Simulation summary

| compound | space group | system | method | remark | substitution energy [eV] |
|---|---|---|---|---|---|
| BiY2O2 | I4/mmm | substitutional palladium impurity at the bismuth site (Pd_Bi), 1 in 5 | HSE | - | 0.6 |
| Ga9Zn2Ca3 | C2/m | substitutional tantalum impurity at the calcium site (Ta_Ca) (12-fold site), 1 in 6 | SG4 | doubtful: it includes the strain energy of another functional's geometry | 2.8 |
| LiB6C | Amm2 | substitutional beryllium impurity at the lithium site (Be_Li), 1 in 8 | LDA | doubtful: it includes the strain energy of another functional's geometry | 2.3 |
| CaAl2O4 | P21/m | Br substituting for O (site 3 of 4), 1 in 16 | SevenNet-0 (machine-learned potential) | - | 6.1 |